Computed values

Q: What does transition-state theory on rev-vdW-DF2//r²SCAN+rVV10 give for the reaction [C11H19O2]* + Ru(EtCp)2 → EtCp* + [C11H19O2]Ru(EtCp)* (Ru(EtCp)2 = bis(ethylcyclopentadienyl)ruthenium) at a full inhibitor layer of 2,2,6,6-tetramethyl-3,5-heptanedione (enol) (bound by Hthd → C11H19O2* + ½ H2; 1.9 per nm²) on clean Ru(0001) surface (1.57 nm² surface unit cell, gas-phase pressure of 10 Pa) (remark: not checked against measurements; from a constrained structure, not a true saddle; the final products' energy is unknown; with estimated vibrations)?
A: The log10(r_net / s⁻¹) per site at 150 °C, competing reactions neglected is -71.7, the log10(r_net / s⁻¹) per site at 250 °C, competing reactions neglected is -58.3 and the log10(r_net / s⁻¹) per site at 350 °C, competing reactions neglected is -49.1.

Task: estimate the DFT-HSE06 result for the F dopant at the O site of amorphous In-Ga-O with cation ratio In:Ga = 1:1 (for E_F at the conduction band minimum and ½F2 and ½O2 reservoirs, at the oxygen site formerly bound to gallium at 1.88 and 1.90 Å and indium at 2.18 Å) (remark: a learned potential made the glass; not checked against measurements; one site in one model; may include the glass's own relaxation).
Answer: defect formation energy E^f[X^q] for q = +1 -0.34 eV and defect formation energy E^f[X^q] for q = -1 0.98 eV